Q: What does r2SCAN meta-GGA give for a hydroxyl's H at interstitial H (charge -1; with two electrons trapped on metals) in amorphous mixed oxide of indium, gallium and zinc in the atomic proportions 1:3:2 (remark: such values missed their lab check, which had only other elements; a learned potential made the glass; some sites may ionize in a larger cell; some sites include a lasting rearrangement of the glass; most sites are probably less stable than at charge +1)?
A: The mean magnitude of the ²H quadrupolar coupling constant C_Q over 33 sites is 0.250 MHz, the smallest ²H NMR quadrupolar coupling magnitude C_Q in a set of 33 sites is 0.106 MHz, the max. absolute ²H QCC (C_Q, 33 sites) is 0.302 MHz, the spread (1 s.d.) in the absolute value of the nuclear quadrupole coupling constant C_Q of ²H among 33 sites is 0.048 MHz, the ²H C_Q magnitude (mean of the 8 sites on O bonded to 1 Ga and 1 Zn) is 0.270 MHz and the size of the quadrupole coupling C_Q of ²H (mean over the 7 sites where its O is bonded to 1 In, 1 Ga and 1 Zn) is 0.240 MHz.

Q: What does r2SCAN meta-GGA give for an H on metal at an O vacancy holding one H (charge -1; with two electrons trapped on metals) in amorphous InGaZnO4 (cooled at 270 K/ps) (remark: such values missed their lab check, which had only other elements; a learned potential made the glass; most sites may ionize in a larger cell; some sites aren't minima in HSE06; some sites include a lasting rearrangement of the glass; most sites are probably less stable than at charge +1)?
A: The mean absolute value of C_Q(H-2) over the 3 sites bonded to 2 Zn is 0.068 MHz.

Task: estimate the r2SCAN meta-GGA result for a hydroxyl's H at interstitial H (charge +1) in indium gallium oxide (amorphous, 3 In per 1 Ga) (remark: such values missed their lab check, which had only other elements; a learned potential made the glass; some sites aren't minima in HSE06; some sites include a lasting rearrangement of the glass).
Answer: ²H C_Q magnitude (mean of the 3 sites on O bonded to 1 In and 1 Ga) 0.259 MHz

Task: estimate the r2SCAN meta-GGA result for a hydroxyl's H at interstitial H (charge +1) in amorphous mixed oxide of indium, gallium and zinc in the atomic proportions 2:1:2 (remark: such values missed their lab check, which had only other elements; a learned potential made the glass; some sites aren't minima in HSE06; some sites include a lasting rearrangement of the glass).
Answer: mean magnitude of the ²H quadrupolar coupling constant C_Q over 28 sites 0.228 MHz, smallest ²H NMR quadrupolar coupling magnitude C_Q in a set of 28 sites 0.131 MHz, max. absolute ²H QCC (C_Q, 28 sites) 0.299 MHz, spread (1 s.d.) in the absolute value of the nuclear quadrupole coupling constant C_Q of ²H among 28 sites 0.045 MHz, ²H NQCC magnitude abs(C_Q), averaged over the 4 sites where its O is bonded to 2 In 0.239 MHz and ²H C_Q magnitude (mean of the 3 sites on O bonded to 2 In and 1 Ga) 0.170 MHz

Task: estimate the r2SCAN meta-GGA result for an H on metal at an O vacancy holding two H (charge +2) in indium zinc oxide (amorphous, 1 In per 1 Zn) (remark: such values missed their lab check, which had only other elements; a learned potential made the glass; some sites aren't minima in HSE06; some sites include a lasting rearrangement of the glass).
Answer: mean magnitude of the ²H quadrupolar coupling constant C_Q over 7 sites 0.045 MHz, smallest ²H NMR quadrupolar coupling magnitude C_Q in a set of 7 sites 0.037 MHz, max. absolute ²H QCC (C_Q, 7 sites) 0.059 MHz and spread (1 s.d.) in the absolute value of the nuclear quadrupole coupling constant C_Q of ²H among 7 sites 0.008 MHz

Q: What does LAK on r2SCAN geometries give for a hydroxyl's H at an O vacancy holding two H (charge +2) in amorphous In-Ga-Zn oxide (In:Ga:Zn = 3:2:1) (remark: such values missed their lab check, which had only other elements; a learned potential made the glass)?
A: The mean magnitude of the ²H quadrupolar coupling constant C_Q over 8 sites is 0.223 MHz, the smallest ²H NMR quadrupolar coupling magnitude C_Q in a set of 8 sites is 0.092 MHz, the max. absolute ²H QCC (C_Q, 8 sites) is 0.301 MHz, the spread (1 s.d.) in the absolute value of the nuclear quadrupole coupling constant C_Q of ²H among 8 sites is 0.071 MHz, the ²H C_Q magnitude (mean of the 3 sites on O bonded to 2 In and 1 Ga) is 0.220 MHz and the ²H C_Q magnitude (mean of the 4 sites on O bonded to 1 In and 1 Ga) is 0.259 MHz.